rock-salt yttrium monotelluride by r2SCAN+rVV10 → formation energy -1.54 eV/atom
AcVO3 in I4/mcm, tetragonal by HSE06 hybrid DFT → formation energy -3.24 eV/atom
Ga3AlSe6 in C2/m by r2SCAN+rVV10 → formation energy -0.71 eV/atom
BaPrAlTiO6 in P2_1/m, monoclinic by r2SCAN meta-GGA → formation energy -3.47 eV/atom
Ba3GaN3 in C2/m, monoclinic by r2SCAN meta-GGA → formation energy -0.63 eV/atom
MnReAsO7 in P-3 by r2SCAN+U+rVV10 → formation energy -1.75 eV/atom
Y9In3N2 in P-3m1, trigonal by r2SCAN+rVV10 → formation energy -0.94 eV/atom
Ga3O4 in P63mc by r2SCAN meta-GGA → formation energy -1.94 eV/atom
PdW4S8 in P6_3mc, hexagonal by r2SCAN meta-GGA → formation energy -0.76 eV/atom
Ta7WSi16 in F222 by r2SCAN meta-GGA → formation energy -0.42 eV/atom
Sc4O5 in I4/m, tetragonal, spin polarisation off by r2SCAN meta-GGA → formation energy -3.48 eV/atom
nickel beryllide (NiBe) in Cmcm, orthorhombic by r2SCAN meta-GGA → formation energy -0.34 eV/atom
Bi2ThO4Te in P4/mmm, tetragonal by HSE06 hybrid DFT → formation energy -2.00 eV/atom
Mo36N19 in Cm, monoclinic by r2SCAN meta-GGA → formation energy -0.36 eV/atom
Ba2ZrS4 in I4/mmm, tetragonal by vdW-DF3-opt2 → formation energy -2.05 eV/atom
W8Sb3As3Se16 in P3, trigonal by r2SCAN+D4 → formation energy -0.48 eV/atom
Bi6Sc5IrTe6O36 in P321 by r2SCAN meta-GGA → formation energy -1.83 eV/atom
Na2SiH6 in P4_2/mnm, tetragonal by r2SCAN meta-GGA → formation energy -0.12 eV/atom
CsRb5BaBi4Zr4O18 in P2/m, monoclinic by r2SCAN meta-GGA → formation energy -2.39 eV/atom
SrV2O4 in Pmmn by r2SCAN meta-GGA → formation energy -2.82 eV/atom
Nb4C3 in Pm-3m by r2SCAN meta-GGA → formation energy -0.50 eV/atom
MgHfPd2Cd in C2/m, monoclinic by r2SCAN meta-GGA → formation energy -0.59 eV/atom
Pd2PtSe3 in P4_2/mbc, tetragonal by r2SCAN meta-GGA → formation energy -0.38 eV/atom
Li2MgNi3O8 in R-3m, rhombohedral by r2SCAN meta-GGA → formation energy -1.56 eV/atom